Calculated properties

| compound | space group | method | result |
|---|---|---|---|
| cesium lead fluoride | No. 161 | HSE06 with spin-orbit coupling | proportion of conduction band edge spin polarization along one axis, HSE06 hybrid functional 50 %; spin splitting at the bottom of the conduction band with the HSE06 hybrid functional 337 meV; HSE06+SOC band gap 3.79 eV; proportion of spin along one axis at the top of the valence band (HSE06 functional) 50 %; HSE06 spin splitting at the valence band maximum 30 meV; linear spin-splitting coefficient at the valence band maximum (HSE06) 0.42 eV Å |
| BiPb2AsF4 | No. 156 | HSE06 with spin-orbit coupling | proportion of conduction band edge spin polarization along one axis, HSE06 hybrid functional 50 %; spin splitting at the bottom of the conduction band with the HSE06 hybrid functional 141 meV; HSE06+SOC band gap 0.99 eV; proportion of spin along one axis at the top of the valence band (HSE06 functional) 50 %; HSE06 spin splitting at the valence band maximum 51 meV; linear spin-splitting coefficient at the valence band maximum (HSE06) 0.82 eV Å |
| Al2HgSb2Te | No. 44 | HSE06 with spin-orbit coupling | proportion of conduction band edge spin polarization along one axis, HSE06 hybrid functional 68 %; spin splitting at the bottom of the conduction band with the HSE06 hybrid functional 7 meV; HSE06+SOC band gap 1.25 eV; proportion of spin along one axis at the top of the valence band (HSE06 functional) 98 %; HSE06 spin splitting at the valence band maximum 10 meV; spin-orbit split-off energy ΔSO (HSE06) 0.778 eV |
| PbC2NH8I2Br | No. 1 | HSE06 with spin-orbit coupling | proportion of conduction band edge spin polarization along one axis, HSE06 hybrid functional 53 %; spin splitting at the bottom of the conduction band with the HSE06 hybrid functional 171 meV; HSE06+SOC band gap 1.08 eV; proportion of spin along one axis at the top of the valence band (HSE06 functional) 78 %; HSE06 spin splitting at the valence band maximum 37 meV; linear spin-splitting coefficient at the valence band maximum (HSE06) 0.87 eV Å |
| bismuth scandate | No. 161 | HSE06 with spin-orbit coupling | proportion of conduction band edge spin polarization along one axis, HSE06 hybrid functional 84 %; spin splitting at the bottom of the conduction band with the HSE06 hybrid functional 181 meV; HSE06+SOC band gap 4.03 eV; HSE06 spin splitting at the valence band maximum 19 meV; coefficient of the k-linear term in the conduction-band-edge spin splitting calculated with HSE06 0.92 eV Å; HSE06 overall share of conduction-band-edge spins along a single axis 84 % |
| LuBiB15C11N15H26Te3 | No. 1 | HSE06 with spin-orbit coupling | proportion of conduction band edge spin polarization along one axis, HSE06 hybrid functional 50 %; spin splitting at the bottom of the conduction band with the HSE06 hybrid functional 166 meV; conduction-band ΔSO (HSE06+SOC) 1.794 eV; HSE06+SOC band gap 0.37 eV; linear spin-splitting coefficient at the valence band maximum (HSE06) 0.02 eV Å; coefficient of the k-linear term in the conduction-band-edge spin splitting calculated with HSE06 2.02 eV Å |